DFT results

Zr5CuSn3 in P63/mcm, (0001) surface, ending in Zr3Sn3 over Zr2Cu; r2SCAN meta-GGA; electron work function: 4.10 eV
Ca4Ir8As7(10-1) in P21/m, top layer a half-occupied layer of As, then As, Ir, Ca, Ir, Ir, 2 As, Ir, Ir, Ca, Ir, As, 2 As and Ca; r2SCAN meta-GGA; electron work function: 4.38 eV
BaCa14Mg in Amm2, (100) surface, ending in Ca over 2 Ca, Ca and BaCa2Mg; r2SCAN meta-GGA; electron work function: 3.01 eV
Y3ZrZn4(001) in P4/mmm, top layer Y, then Zn, Y, Zn and Zr; r2SCAN meta-GGA; electron work function: 3.21 eV
cubic Laves phase GdRh2(111), top layer Gd, then 3 Rh; r2SCAN meta-GGA; electron work function: 2.19 eV
ScHfSb(100) in P4/nmm, top layer ScHfSb, then ScHfSb; r2SCAN meta-GGA; electron work function: 3.83 eV
Sc4O in Cmce, (001) surface, ending in O over Sc; r2SCAN meta-GGA; electron work function: 3.79 eV
Cu3Au-type Pd3Sn(110), top layer a half-occupied layer of Pd, then PdSn; r2SCAN meta-GGA; electron work function: 4.40 eV
D023 MnPd3 in I4/mmm, (001) surface, ending in MnPd over 2 Pd; r2SCAN meta-GGA; electron work function: 4.47 eV
Ni5Al3(110) in Cmmm, top layer Ni, then Al; r2SCAN meta-GGA; electron work function: 4.44 eV
Y2Co2In(001) in Cmmm, top layer a half-occupied layer of Y, then Co2In; r2SCAN meta-GGA; electron work function: 3.11 eV
SrGa2 in P6/mmm, (0001) surface, ending in half a plane of Sr over 2 Ga; r2SCAN meta-GGA; electron work function: 1.70 eV
TbIr2Si2 in I4/mmm, (001) surface, ending in Tb over Si; r2SCAN meta-GGA; electron work function: 2.73 eV
double perovskite Ba2LuIrO6(110), top layer 2 O, then Ba2LuIrO2; r2SCAN meta-GGA; electron work function: 4.08 eV
Cu9Fe9S16 in P-42m, (001) surface, ending in Cu3Fe (out of Cu5Fe3) over 8 S; r2SCAN meta-GGA; electron work function: 4.96 eV
Y2MnZnC(110) in P4/mmm, top layer MnZnC, then 2 Y; r2SCAN meta-GGA; electron work function: 4.40 eV
ScZn2(10-11) in P63/mmc, top layer a half-occupied layer of ScZn, then Sc; r2SCAN meta-GGA; electron work function: 3.41 eV
Mo2RhIr in Pmm2, (001) surface, ending in Rh over Mo; r2SCAN meta-GGA; electron work function: 4.76 eV
WMo2(001) in Fmmm, top layer Mo, then W; r2SCAN meta-GGA; electron work function: 4.57 eV
Ca4PdGa3 in Pmm2, (001) surface, ending in Ca over Pd; r2SCAN meta-GGA; electron work function: 2.47 eV
Y4Ni3Pt(001) in Pm, top layer Y, then Ni, Ni, Y, Y and Pt; r2SCAN meta-GGA; electron work function: 2.53 eV
SrCoRuO6 in P312, (10-11) surface, ending in half a plane of O over Co; r2SCAN+U; electron work function: 5.34 eV
Th2Au in I4/mcm, (110) surface, ending in 2 Th over Th; r2SCAN meta-GGA; electron work function: 2.91 eV
Fe6GaSi(101) in P4/mmm, top layer a half-occupied layer of Fe, then 2 Fe and GaSi; r2SCAN meta-GGA; electron work function: 3.88 eV